* In3P2As in P6_3mc, (10-10) slab, 7.3-Å-thick slab: hybrid DFT (HSE06) theoretical smallest direct gap 1.708 eV
* Tl2Te3 in C2/m: optB88-vdW theoretical gap between filled and empty levels 0.000 eV
* CaMnF6 in C2/m: r²SCAN+rVV10 (remark: doubtful: it relaxed to a cell whose proportions differ from the given one's by over 8%) energy of formation -3.32 eV/atom
* Cu8Al in I4/mmm: DFT-PBEsol elastic constant C33 197.0 GPa, elastic constant C44 92.09 GPa, Poisson's ratio (Hill average) 0.343, longitudinal speed of sound in a polycrystal 5.267 km/s, transverse speed of sound in a polycrystal 2.574 km/s, elastic Debye temperature 380.1 K
* Ti2TaBi in P4/mmm, (110) slab, 12.3-Å-thick slab: hybrid DFT (HSE06) theoretical band gap 0.00 eV
* Pd3C in P6_322: PET-OMAD-S (machine-learned potential) volume 12.7 Å³/atom
* BaV3O8 in P2_1/m, sulfur-on-oxygen substitution (site 3 of 6), 1 of 32 replaced: DFT (r2SCAN) net spin moment of the cell 4 μB, largest spin moment on one atom 0.727 μB
* Sr2Ni4Ga3Sn in C222, Zn substituting for Ni (site 2 of 3), 1 in 12: DFT-PBEsol substitution energy 0.26 eV